Computed values

Formula; Space group; Case; Theory; Remark; Result
monoclinic HfO2; P21/c; interstitial H next to interstitial N, net spin 1 μB at charge -1 and 0 μB at charge -2, in a metastable form at charge -2; DFT-r2SCAN; "one charge is never the lowest (negative U); the same atoms are lower as another defect; such barriers missed their lab check, and real ones can be far lower"; "E_b,n (classical, CC diagram, q = -1 before capture) 0.11 eV; Marcus electron-capture barrier, q = -1 0.14 eV"
CuAu-I ordered InGaAs2; P-4m2; Pt on Ga's site, net spin 1 μB at charge 0 and 0 μB at charge -1; DD-r2SCAN; "from an extrapolated curve; such barriers missed their lab check, and real ones can be far lower"; classical hole-capture energy barrier from the crossing of the configuration-coordinate curves, initial charge -1 0.29 eV